Computed values

* HfZr3C3N in R3m, W substituting for Hf, 1 in 4: DFT-PBEsol DOS within ~0.4 eV of EF 0.233 states/eV per atom
* BiInI2Br4 in P1, freestanding sheet, thickness 1 layer: DFT (LDA) ionization energy 6.59 eV
* CuO in P42/mmc, (101) slab, d_slab = 5.1 Å: PET-OMat-S (machine-learned potential) surface formation energy 0.55 J/m²
* HfSiO4 in I41/amd, (110) slab, d_slab = 7.0 Å: revPBE EA 3.18 eV